At the DFT-r2SCAN level, quaternary Heusler MnCoNiSn shows a lowest optical phonon at the zone centre (negative if imaginary) of 195.0 cm⁻¹.